DFT results

crystal; symmetry; case; theory; remark; surface energy per unit area [J/m²]
tetragonal VPt (101) surface; P4/mmm, no. 123; film 15.4 angstroms in thickness; PBEsol; -; 2.51
monoclinic CaBiO2Cl (010) surface; P21/m, no. 11; film 4.1 angstroms in thickness; LDA; doubtful: it includes the strain energy of another functional's geometry; 0.63
cubic AuBiTe (001) surface; P213, no. 198; film 13.8 angstroms in thickness; PBEsol; -; 0.36
CsYbI3; Pnma; (001) surface, 4.2 Å film; r2SCAN; -; 0.22
rhombohedral SrNiCu2Ga4 (10-10) surface; R-3m, no. 166; film 3.6 angstroms in thickness; PBEsol; -; 1.20
Pt3Ag2; R-3m; (0001) surface, 11.7 Å film; r2SCAN+SOC; doubtful: it includes the strain energy of another functional's geometry; 1.25
rhombohedral ordered Mg0.25Cd0.25Hg0.5Te (11-20) surface; R3m, no. 160; film 6.9 angstroms in thickness; r2SCAN; -; 0.25
tetragonal Y4NbN5 (110) surface; I4, no. 79; film 10.6 angstroms in thickness; HSE12s+SOC; doubtful: it includes the strain energy of another functional's geometry; 1.79
monoclinic Ti3Ni2Si4 (001) surface; C2/m, no. 12; film 20.4 angstroms in thickness; MACE-MPA-0 (machine-learned potential); -; 1.89
rhombohedral YAgSSe (0001) surface; R-3m, no. 166; film 10.9 angstroms in thickness; r2SCAN+D3(BJ); -; 0.45
hexagonal CaNi2Ga (10-10) surface; P63/mmc, no. 194; film 7.1 angstroms in thickness; HISS; doubtful: it includes the strain energy of another functional's geometry; 1.48
tetragonal AgCd2GaSe4 (100) surface; I-42m, no. 121; film 6.0 angstroms in thickness; PBEsol; -; 0.55
cubic potassium hexafluorogermanate (110) surface; -; film 5.8 angstroms in thickness; r2SCAN; -; 0.20
monoclinic Sr5Zn2 (100) surface; C2/c, no. 15; film 9.1 angstroms in thickness; r2SCAN; -; 0.45
tetragonal MgTiAu4 (101) surface; P4/mmm, no. 123; film 12.7 angstroms in thickness; PBEsol; -; 1.65
hexagonal Y3NiSn5 (10-10) surface; P-62m, no. 189; film 6.6 angstroms in thickness; LDA; doubtful: it includes the strain energy of another functional's geometry; 0.74